Calculated properties

Formula, Space group, observed, Theory, Result
Ag2OF3, P-1, -, r²SCAN+rVV10, largest local spin moment inside an integration sphere 0.51 μ_B
Mn₃Fr₂S₄, Ibam, -, r²SCAN+rVV10, largest local spin moment inside an integration sphere 4.12 μ_B
PaLa₂Rb₃S₆, C2/m, -, r²SCAN+rVV10, largest local spin moment inside an integration sphere 1.11 μ_B
FeOF (iron oxyfluoride), P2₁/c, "FeOF (P42/mnm): ordered moment 4.8 μB (for Fe, 4.2 K)", r²SCAN+U, largest local spin moment inside an integration sphere 3.84 μ_B; mean spin splitting ⟨ΔE_s⟩ of the filled bands (topmost 1 eV) 0.080 eV; splitting between spin-up and spin-down bands averaged over the bottom 1 eV of empty states 0.018 eV; energy of the lowest competing magnetic order relative to the lowest altermagnetic order 2.7 meV per magnetic atom
BaCuCmO₂(BO₃), P4bm, -, r²SCAN+U, largest local spin moment inside an integration sphere 6.52 μ_B; mean spin splitting ⟨ΔE_s⟩ of the filled bands (topmost 1 eV) 0.011 eV; splitting between spin-up and spin-down bands averaged over the bottom 1 eV of empty states 0.009 eV; energy of the lowest competing magnetic order relative to the lowest altermagnetic order 0.0 meV per magnetic atom
Cu₂UO₁₀P₂, C2/m, -, r²SCAN+U, largest local spin moment inside an integration sphere 0.75 μ_B; energy of the lowest competing magnetic order relative to the lowest altermagnetic order -6.0 meV per magnetic atom
MnNi4Al, C2/m, -, DFT (r2SCAN), largest local spin moment inside an integration sphere 3.44 μ_B
Os₂NiSr₃O₉, P3̄m1, -, r²SCAN+U, largest local spin moment inside an integration sphere 1.73 μ_B